Simulation summary

We ran DFT-LDA on trigonal Mg₆Ag₂Pd [P3̄m1, #164] and found that its D(E) averaged from about 0.2 eV below to about 0.2 eV above EF is 0.307 states/eV per atom.
When HfTiZnGa [I-4m2] is calculated with HSE03+SOC, the D(E) averaged from about 0.2 eV below to about 0.2 eV above EF is 0.641 states/eV per atom and the avg. Fermi velocity vF is 3.649 10⁵ m/s.
When Ti4HfC4 [I4/m] is calculated with r2SCAN+SOC, the D(E) averaged from about 0.2 eV below to about 0.2 eV above EF is 0.267 states/eV per atom.
When tetragonal CoPt₄ [I4/m, #87] is calculated with PBEsol+SOC, the D(E) averaged from about 0.2 eV below to about 0.2 eV above EF is 1.332 states/eV per atom, the largest local spin magnetic moment μ_spin is 1.961 μB and the maximum absolute local orbital moment is 0.040 μB.
When Sc2MnRu2Sn [P-3m1] is calculated with DFT-LDA, the D(E) averaged from about 0.2 eV below to about 0.2 eV above EF is 0.735 states/eV per atom, the spin polarisation in the vicinity of the Fermi level is -57.34 % and the largest local spin magnetic moment μ_spin is 2.851 μB.
When orthorhombic Ti₂GaGe₃ [Amm2, #38] ((001) plane strained biaxially by +0.8%) is calculated with GGA-PBEsol, the D(E) averaged from about 0.2 eV below to about 0.2 eV above EF is 0.325 states/eV per atom, the strain energy per atom is 1.901 meV per atom and the half-trace of the in-plane stress tensor (compression negative) is 2.330 GPa.
We ran N12 on Sn5Ge4Si [Imm2] and found that its D(E) averaged from about 0.2 eV below to about 0.2 eV above EF is 0.089 states/eV per atom.
When hexagonal Zr₆NiGa₂ [P6̄2m, #189] (pressure: 4 GPa) is calculated with r²SCAN, the D(E) averaged from about 0.2 eV below to about 0.2 eV above EF is 1.053 states/eV per atom.
When trigonal VNbCSn [P3̄m1, #164] is calculated with PBEsol+SOC, the D(E) averaged from about 0.2 eV below to about 0.2 eV above EF is 0.573 states/eV per atom.
We ran optB86b-vdW on CuPdP [P4/nmm] and found that its D(E) averaged from about 0.2 eV below to about 0.2 eV above EF is 0.550 states/eV per atom.
We ran optB88-vdW on tetragonal AuIn₂ [P4/mmm, #123] and found that its D(E) averaged from about 0.2 eV below to about 0.2 eV above EF is 0.362 states/eV per atom.
When face-centered cubic palladium ((110) plane strained biaxially by +1.6%) is calculated with AM05, the D(E) averaged from about 0.2 eV below to about 0.2 eV above EF is 2.227 states/eV per atom, the avg. Fermi velocity vF is 2.951 10⁵ m/s, the intraband plasma frequency ωp (isotropic average) is 7.395 eV, the directionally averaged resistivity–mean free path product is 4.162 10⁻¹⁶ Ω m², the strain energy per atom is 6.195 meV per atom and the half-trace of the in-plane stress tensor (compression negative) is 4.407 GPa. When unstrained Pd (Fm-3m) is measured, the plasma energy is 5.67 eV (from infrared Drude fit, optical).
We ran DFT-LDA on cubic HfPdAgCd [F4̄3m, #216] and found that its D(E) averaged from about 0.2 eV below to about 0.2 eV above EF is 0.658 states/eV per atom and its avg. Fermi velocity vF is 4.628 10⁵ m/s.
We ran GGA-PBEsol on tetragonal Mg₂ScPd₃ [P4/mmm, #123] (ε_[110] = +1.5%, uniaxial) and found that its D(E) averaged from about 0.2 eV below to about 0.2 eV above EF is 0.442 states/eV per atom, its strain energy per atom is 1.215 meV per atom and its axial stress under uniaxial loading (tensile positive) is 1.097 GPa.
We ran HISS on trigonal Rh₃NiGa₂ [P3̄m1, #164] and found that its D(E) averaged from about 0.2 eV below to about 0.2 eV above EF is 0.161 states/eV per atom, its spin polarisation in the vicinity of the Fermi level is -17.92 %, its Voigt–Reuss–Hill shear modulus is 108.5 GPa, its Young's modulus E in the Hill approximation is 279.3 GPa, its c11 is 368.1 GPa and its c12 is 145.0 GPa.
We ran rev-vdW-DF2+U on tetragonal ErFe₂Si₂ [I4/mmm, #139] ((001) plane strained biaxially by +1%) (remark: doubtful) and found that its D(E) averaged from about 0.2 eV below to about 0.2 eV above EF is 0.957 states/eV per atom.